{"formula": "Ca₅MgS₆", "sg": "C2/m, #12", "case": "indium-on-calcium substitution (In_Ca) (site 1 of 3), In doping level: 5%", "xc": "TM", "total magnetization of the cell [Bohr magnetons]": 1, "max. atomic spin moment ms [Bohr magnetons]": 0.343}
{"formula": "Sc₃CoZn₂", "sg": "P4/mmm, #123", "case": "neutral scandium monovacancy (V_Sc) (next to 4 Co, 6 Sc and 4 Zn), calculated in a cell of 24 atoms", "xc": "HSE06", "remark": "doubtful", "total magnetization of the cell [Bohr magnetons]": 2.068}
{"formula": "CdZnGeO4", "sg": "Cmcm", "case": "neutral Zn vacancy, 28-atom cell", "xc": "r2SCAN", "total magnetization of the cell [Bohr magnetons]": 2, "max. atomic spin moment ms [Bohr magnetons]": 0.369}
{"formula": "Ba₃Hf₂O₇", "sg": "I4/mmm, #139", "case": "yttrium-on-barium substitution (Y_Ba) (9-fold site), 1/6 substitution", "xc": "PBEsol", "remark": "doubtful", "total magnetization of the cell [Bohr magnetons]": 0.326, "max. atomic spin moment ms [Bohr magnetons]": 0.077}
{"formula": "LiBa₂ReN₄", "sg": "P2₁/m, #11", "case": "tungsten-on-rhenium substitution (W_Re), 1/4 substitution", "xc": "r2SCAN+D3(BJ)", "total magnetization of the cell [Bohr magnetons]": 1, "max. atomic spin moment ms [Bohr magnetons]": 0.482}
{"formula": "heterogenite-3R (HCoO₂)", "case": "neutral cobalt monovacancy (V_Co), calculated in a cell of 64 atoms", "xc": "HSE06", "total magnetization of the cell [Bohr magnetons]": 3}
{"formula": "BaNpP₂O₈", "sg": "C2/c, #15", "case": "neutral neptunium monovacancy (V_Np), calculated in a cell of 48 atoms", "xc": "r2SCAN", "total magnetization of the cell [Bohr magnetons]": 5, "max. atomic spin moment ms [Bohr magnetons]": 2.205}
{"formula": "Cu₂ZnSnSe₄", "sg": "I4̄2m, #121", "case": "tungsten-on-tin substitution (W_Sn), 1/4 substitution", "xc": "r2SCAN", "remark": "doubtful: the moment doesn't fit the electron count, so bands are partly filled on this k-mesh", "total magnetization of the cell [Bohr magnetons]": 1.9, "max. atomic spin moment ms [Bohr magnetons]": 1.229}
{"formula": "TiCo", "sg": "Pm3̄m, #221", "case": "vanadium-on-cobalt substitution, 1/16 substitution", "xc": "PBEsol", "remark": "doubtful", "total magnetization of the cell [Bohr magnetons]": 8.946}
{"formula": "WMoSSe₃", "sg": "Pmm2, #25", "case": "phosphorus-on-sulfur substitution (P_S), 1/8 substitution", "xc": "PBEsol", "remark": "doubtful", "total magnetization of the cell [Bohr magnetons]": 0.242, "max. atomic spin moment ms [Bohr magnetons]": 0.074}
{"formula": "pyrope (Mg₃Al₂Si₃O₁₂)", "case": "neutral aluminum-on-silicon antisite (Al_Si), calculated in a cell of 80 atoms", "xc": "PBEsol+D3(BJ)", "total magnetization of the cell [Bohr magnetons]": 1, "max. atomic spin moment ms [Bohr magnetons]": 0.092}
{"formula": "Ba₄Ta₂O₉", "sg": "P6₃/m, #176", "case": "lead-on-tantalum substitution (Pb_Ta), 1/4 substitution", "xc": "LDA", "total magnetization of the cell [Bohr magnetons]": 0.999, "max. atomic spin moment ms [Bohr magnetons]": 0.099}
{"formula": "Hg₁₀SSeTe₈", "sg": "P1, #1", "case": "antimony-on-tellurium substitution (Sb_Te) (site 7 of 8), 1/16 substitution", "xc": "TM", "remark": "doubtful: the moment doesn't fit the electron count, so bands are partly filled on this k-mesh", "total magnetization of the cell [Bohr magnetons]": 0.574, "max. atomic spin moment ms [Bohr magnetons]": 0.070}
{"formula": "brownmillerite Ba₂In₂O₅", "case": "zinc-on-indium substitution (Zn_In) (6-fold site), 1/8 substitution", "xc": "vdW-DF-C09", "remark": "doubtful: the moment doesn't fit the electron count, so bands are partly filled on this k-mesh", "total magnetization of the cell [Bohr magnetons]": 0.667, "max. atomic spin moment ms [Bohr magnetons]": 0.092}
{"formula": "hcp Ni", "sg": "P6₃/mmc, #194", "case": "substitutional iridium impurity (Ir_Ni), 1/36 substitution", "xc": "r2SCAN+rVV10", "remark": "doubtful", "total magnetization of the cell [Bohr magnetons]": 25.14}
{"formula": "LaCoN₃", "sg": "C2/m, #12", "case": "neutral nitrogen monovacancy (V_N) (site 1 of 3), calculated in a cell of 30 atoms", "xc": "r2SCAN", "total magnetization of the cell [Bohr magnetons]": 1, "max. atomic spin moment ms [Bohr magnetons]": 0.836}
{"formula": "LiNbO3-type ZnTiO3", "sg": "R3c", "case": "Mg substituting for Ti, 25% Mg", "xc": "TM", "total magnetization of the cell [Bohr magnetons]": 1.998, "max. atomic spin moment ms [Bohr magnetons]": 0.337}
{"formula": "KCdSbCl₆", "sg": "P312, #149", "case": "neutral potassium interstitial (Kᵢ), calculated in a cell of 27 atoms", "xc": "SOGGA11", "total magnetization of the cell [Bohr magnetons]": 1, "max. atomic spin moment ms [Bohr magnetons]": 0.297}
{"formula": "BaSrAl4O8", "sg": "Imm2", "case": "neutral H interstitial, 28-atom cell", "xc": "PBEsol+D3", "total magnetization of the cell [Bohr magnetons]": 0.958, "max. atomic spin moment ms [Bohr magnetons]": 0.417}
{"formula": "SrReO₃", "sg": "C2/m, #12", "case": "niobium-on-rhenium substitution (Nb_Re), 1/6 substitution", "xc": "rev-vdW-DF2+U", "total magnetization of the cell [Bohr magnetons]": 1.998, "max. atomic spin moment ms [Bohr magnetons]": 1.035}
{"formula": "CrAl", "sg": "Fd3̄m, #227", "case": "neutral chromium monovacancy (V_Cr), calculated in a cell of 32 atoms", "xc": "MN12-SX", "remark": "doubtful", "total magnetization of the cell [Bohr magnetons]": 6}
{"formula": "W₃MoS₇Se", "sg": "Pm, #6", "case": "neutral tungsten-on-sulfur antisite (W_S) (site 5 of 7), calculated in a cell of 24 atoms", "xc": "rVV10", "total magnetization of the cell [Bohr magnetons]": 2, "max. atomic spin moment ms [Bohr magnetons]": 1.211}
{"formula": "AlN", "sg": "Fm3̄m, #225", "case": "palladium-on-aluminum substitution (Pd_Al), 1/27 substitution", "xc": "PBEsol", "total magnetization of the cell [Bohr magnetons]": 1, "max. atomic spin moment ms [Bohr magnetons]": 0.502}
{"formula": "monoclinic Sc₂O₃", "case": "titanium-on-scandium substitution (Ti_Sc) (site 2 of 3), 1/18 substitution", "xc": "PBEsol", "total magnetization of the cell [Bohr magnetons]": 1, "max. atomic spin moment ms [Bohr magnetons]": 0.541}